Computed values

Crystal; Symmetry; System; Functional; Remark; Result
Ba3Hf2TiO9; P-3m1; -; DFT (r2SCAN); -; "per-axis rms displacement of Ba atoms from equilibrium at 298 K 0.075 Å; per-axis rms displacement of Hf atoms from equilibrium at 298 K 0.053 Å; per-axis rms displacement of Ti atoms from equilibrium at 298 K 0.063 Å; per-axis rms displacement of O atoms from equilibrium at 298 K 0.082 Å"
Mg₂N₄WZn; I-42m; -; DFT (r2SCAN); -; "elastic constant C11 196 GPa; elastic constant C12 112 GPa; elastic constant C13 113 GPa; elastic constant C33 207 GPa; elastic constant C44 86.0 GPa; elastic constant C66 91.1 GPa"
BaSiZn; P6₃/mmc; -; DFT (r2SCAN); -; bulk resistivity at room temperature 60.0 μΩ cm
O₅SbTa; C2/c; -; DFT (r2SCAN); -; mean longitudinal optical phonon energy 71 meV
BaAl2Si2; Cmcm; -; r2SCAN + SOC; The undoped crystal's own electrons and holes change the coefficient by 10 μV/K or more up to 10²¹ per cm³ at 300 K, up to 10²¹ at 600 K and up to 10²¹ at 900 K, and the second set's often at heavier doping and lower temperature too. Those values, of which some even have their sign reversed, hang on the overlap, and on giving electrons and holes the same relaxation time. r2SCAN can close a real gap; "intrinsic conductivity per unit relaxation time (σ/τ) at T = 300 K 97 ×10¹⁸ per Ω m s; intrinsic conductivity per unit relaxation time (σ/τ) at T = 600 K 98 ×10¹⁸ per Ω m s; intrinsic conductivity per unit relaxation time (σ/τ) at T = 900 K 100 ×10¹⁸ per Ω m s"
cubic Laves phase Pd₂Sr; Fd-3m; -; DFT (r2SCAN); -; ħω_ph at 50% of cumulative ρ(77 K) 10 meV
CrB-type strontium monosilicide; -; hole transport; r2SCAN + SOC; The undoped crystal's own electrons and holes change the coefficient by 10 μV/K or more up to 10²¹ per cm³ at 300 K, up to 10²¹ at 600 K and up to 10²¹ at 900 K, and the second set's often at heavier doping and lower temperature too. Those values, of which some even have their sign reversed, hang on the overlap, and on giving electrons and holes the same relaxation time. r2SCAN can close a real gap; "absolute Seebeck coefficient S(T = 900 K) at doping level N = 1e+18 cm⁻³ -9 uV/K; absolute Seebeck coefficient S(T = 900 K) at doping level N = 1e+19 cm⁻³ -9 uV/K; absolute Seebeck coefficient S(T = 900 K) at doping level N = 1e+20 cm⁻³ -8 uV/K; absolute Seebeck coefficient S(T = 900 K) at doping level N = 1e+21 cm⁻³ -3 uV/K"
CuGeSc; P-62m; -; r2SCAN + SOC; The undoped crystal's own electrons and holes change the coefficient by 10 μV/K or more up to 10²¹ per cm³ at 300 K, up to 10²¹ at 600 K and up to 10²¹ at 900 K, and the second set's often at heavier doping and lower temperature too. Those values, of which some even have their sign reversed, hang on the overlap, and on giving electrons and holes the same relaxation time. r2SCAN can close a real gap. HSE06 gives these bands no gap; "300 K thermoelectric power (TEP) without doping -13 uV/K; 600 K thermoelectric power (TEP) without doping -15 uV/K; 900 K thermoelectric power (TEP) without doping -8 uV/K"